First-principles data

According to HSE06 hybrid DFT, a defect pair of a Si-on-Al substitution and a Cl-on-O substitution in alpha-Al2O3 (charge +1, spin 1/2, about C1 symmetry, nucleus: O with 3 Al at 1.80 to 1.94 Å, 2.42 Å from the atom with the most spin) (remark: this charge is never the stable one) has a ¹⁷O HFC principal value Aii (lowest in magnitude) of -59.7 MHz, a ¹⁷O HFC principal value Aii (second largest in magnitude) of -60.0 MHz, a ¹⁷O A-tensor eigenvalue of largest magnitude of -92.7 MHz and a core correction A1c to the ¹⁷O Fermi-contact hyperfine coupling of 7.90 MHz.
According to HSE06 hybrid DFT, Ti at an interstitial site in cristobalite-like GeSe2 (I-42d) (each chemical potential set to the energy per atom of the pure element) (remark: a lower state may be missing; a hybrid suits this metal reservoir poorly; not checked against measurements) has a defect formation energy at mid-gap of -0.67 eV, an equilibrium charge state for a mid-gap Fermi level of 2 e, a defect formation energy ΔHD,q (q = +3, EF = EV) of -3.25 eV, a defect formation energy ΔHD,q (q = +2, EF = EV) of -3.11 eV, a defect formation energy ΔHD,q (q = 0, EF = EV) of -0.35 eV and a defect formation energy ΔHD,q (q = -1, EF = EV) of 1.45 eV.
According to r²SCAN+rVV10, a top Mg atom (originally bonded to 5 Cl) carrying 1 PF3 on (10-14) facet of MgCl2 (1.56 nm² surface cell) has a QTAIM charge of the Mg atom of 1.73 e, an overall QTAIM (Bader) charge of the ligands of -0.02 e, an outward shift of the Mg atom of 0.09 Å, a shortest magnesium–surface bond length of 2.42 Å and a no. of Mg-surface bonds left of 5.
At the HSE06 + one-dimensional multiphonon theory level, a Mn-on-Ti substitution in rutile TiO2 (P42/mnm) (spin magnetic moments of 4 and 3 μB in charge states +1 and 0, respectively) (remark: the same atoms are lower as another defect; depends on the cell's size; the host also self-traps holes; from an extrapolated curve; such values missed their lab check badly, and real capture can be far faster) shows a σp (direct multiphonon, 300 K, q = 0) of 6.7e-16 cm², a σp (direct multiphonon, 150 K, q = 0) of 4.8e-17 cm², a σp (direct multiphonon, 450 K, q = 0) of 2.1e-15 cm², a hole capture coefficient Cp at 300 K by direct multiphonon capture, initial charge state 0 of 4.8e-09 cm³/s and a local Arrhenius activation energy of the cross-section for capturing a hole at charge 0, near 300 K of 0.08 eV.
At the DFT (PBEsol) level, the band of the O-H stretch of hydrogen-bonded OH bonded to Hf and Si (one mode per cell) at the reacting site before the step O-HfCl3* + MeOH → O-HfCl2(OMe)* + HCl (earlier: HfCl4 binds at O-H and loses Cl as HCl) on α-cristobalite SiO2(101) with 4.9 single silanols per nm² (1.6 nm² cell) (remark: not checked against measurements; rough, from few k-points) shows an in-plane IR intensity per cell (x + y) of 920 km/mol.
At the HSE06 hybrid DFT level, Ir on Ga's site in zinc-blende GaAs (F-43m) (in its lowest form at each charge) (remark: the spin is unsure) shows a (0/1−) defect level above the top of the valence band of 0.83 eV, a pressure coefficient of the (0/-1) transition level relative to the valence band maximum of 9 meV/GPa and a ∂(E_CBM − ε(0/-1))/∂P of 108 meV/GPa.
According to rev-vdW-DF2, Si2H6 adsorbed on Si-terminated tetragonal MoSi2(112) precovered with 5.6 I per nm² (1.24 nm² cell) (remark: this method missed its lab check on clean surfaces; the surface itself rearranges; the search may have missed a lower arrangement of the layer) has an adsorption energy E_ads (negative = bound) of -0.34 eV and a ΔΔE_ads vs. clean surface (positive = weaker binding) of 0.05 eV.
According to r²SCAN + transition-state theory with a kT/h prefactor, a regular Ga-O bond near the interface of Al2O3 on GaN(0001) (0.1 Å into the amorphous Al2O3 from interface 1, the Ga face, (0001), of GaN against Al2O3, total charge 0, reaction: among the atoms of Ga-O + HF, a step that breaks Ga-O, Al-F, O-H and Al-F and forms Ga-F, O-H, O-Al and O-Al) (remark: one path at one site in one model; a more direct path may be much lower; not checked against measurements) has a base-10 logarithm of the zero-point-corrected forward rate in s⁻¹ at 125 °C of -11.7, a base-10 logarithm of the zero-point-corrected forward rate in s⁻¹ at 400 °C of -1.4, a zero-point-corrected log10 of the reverse reaction rate in s⁻¹ at 125 °C of 5.0 and a zero-point-corrected log10 of the reverse reaction rate in s⁻¹ at 400 °C of 8.5.